First-principles data

Q: What does SevenNet-0 (machine-learned potential) give for CuAuIn2Te4 [I-4]?
A: The transverse elastic wave velocity in the polycrystal is 1.273 km/s and the ΘD (elastic) is 133.7 K.

Q: What does PET-OMat-S (machine-learned potential) give for In3CrNi2O6 [#12]?
A: The transverse elastic wave velocity in the polycrystal is 2.815 km/s and the ΘD (elastic) is 396.6 K.